At the harmonic transition-state theory on r²SCAN+rVV10//rev-vdW-DF2 level, CO loss from RhCl(CO)2* to give RhCl(CO)* and CO* on Rh(111) with a pre-existing adlayer of 7.9 CO per nm² (1.01 nm² cell) (remark: the same calculation in rev-vdW-DF2 missed its lab check on clean surfaces' barriers; any barrier to entering the layer is left out; the slab's lower magnetic state isn't used; may be too fast, as any rise to the separated fragments isn't counted) shows a log10 of the unblocked reaction probability per gas-surface encounter at 300 °C (no blocking by the layer) of 0.0.

At the harmonic transition-state theory on r²SCAN+rVV10//rev-vdW-DF2 level, the decomposition of surface-bound N2H4 to surface-bound NH2NH and H on Mo(110) with 10.7 coadsorbed F atoms per nm² (1.12 nm² cell) (remark: the same calculation in rev-vdW-DF2 missed its lab check on clean surfaces' barriers; the layer has a lower arrangement that the search missed; the layer rearranges into a higher form than its reference, and a lower one may exist; any barrier to entering the layer is left out) shows a log10 of the unblocked reaction probability per gas-surface encounter at 300 °C (no blocking by the layer) of 0.0.

At the harmonic transition-state theory on RPBE//rev-vdW-DF2 level, the reaction Ru(EtCp)(dmpd)* → Ru(CH3C(CH)CHC(CH2)CH3)(EtCp)* + H* on Ru(0001) precovered with 0.6 (EtCp) per nm² (1.59 nm² cell, dmpd: 2,4-dimethylpentadienyl) (remark: any barrier to entering the layer is left out; may be too fast, as any rise to the separated fragments isn't counted) shows a log10 of the unblocked reaction probability per gas-surface encounter at 300 °C (no blocking by the layer) of -20.7.

At the harmonic transition-state theory on optB88-vdW//rev-vdW-DF2 level, the reaction Cu(acac)2* → Cu(CH3C(O)CHC(CH2)O)(acac)* + H* on Al-terminated θ-CuAl2(001) (acac: acetylacetonate) (remark: the same calculation in rev-vdW-DF2 missed its lab check on barriers; it probably has a faster way to split) shows a common logarithm of the reaction probability per molecule striking the surface from the gas at 300 °C of 0.0.